Task: estimate the GFN1-xTB (tight binding) result for 4H-carborundum (uniaxial strain ε = +1% along [11-20]).
Answer: energy relative to the unstrained cell 1.225 meV/atom and uniaxial stress, positive in tension 3.469 GPa

Q: What does r²SCAN give for ordered Hf0.5Ti0.5O2 (space group Pmmm, orthorhombic) (biaxially strained by +1% in the (001) plane) (remark: doubtful)?
A: The energy relative to the unstrained cell is 4.009 meV/atom.

Experimentally, unstrained Cu3AsSe4 (I-42m) has a = 5.57, c = 10.957 Å (298 K) and a density of 5.61 g/cm³.
Q: What does PBEsol give for famatinite-type Cu3AsSe4 (uniaxial strain ε = +1.5% along [001])?
A: The lattice constant a is 5.507 Å, the lattice constant c is 11.14 Å, the density is 5.715 g/cm³, the mean distance to the nearest neighbour is 2.379 Å, the shortest distance from Se to its first shell of neighbours is 2.363 Å and the longest distance from Se to its first shell of neighbours is 2.474 Å.

Task: estimate the AM05 result for ordered SrI0.25Br1.75 (space group Cm, monoclinic).
Answer: formation energy -2.23 eV per atom

Task: estimate the PBEsol result for Mn5O8 (space group C2/m, monoclinic) (ε = -3.6% along [010], all other strain components zero) (remark: doubtful: this method may have relaxed the cell to another structure than the given one).
Answer: energy relative to the unstrained cell 14.05 meV/atom and uniaxial stress, positive in tension -12.14 GPa

Task: estimate the PBEsol result for VTi3O8 (space group C222, orthorhombic) (ε = -3% along [100], all other strain components zero).
Answer: mean distance to the nearest neighbour 1.892 Å, shortest distance from V to its first shell of neighbours 1.875 Å and longest distance from V to its first shell of neighbours 1.943 Å

Q: What does GLLB-SC give for zabuyelite (Li2CO3) (space group C2/c) (-2.25% biaxial strain in the (100) plane) (remark: doubtful)?
A: The hole mass (harmonic mean over directions) is 6.224 m_e.

Q: What does r2SCAN+D3(BJ) give for Zn6SSe5 (space group R3, rhombohedral)?
A: The volume is 21.8 Å³ per atom.